Al$_{2}$CoO$_{4}$ spinel ((001) in-plane biaxial strain of +1.2%) was studied in PET-OMat-S (machine-learned potential), where its minimum optical phonon frequency ω$_{min}$ at the Γ point (imaginary modes negative) equals 176.6 cm⁻¹.